First-principles data

Calculations on a neutral nitrogen vacancy in hexagonal N4Nb3Ta [P-6m2, #187] with r2SCAN with the RPA's correction yield an energy to create a vacancy of the most electronegative constituent (RPA-corrected) of 4.49 eV.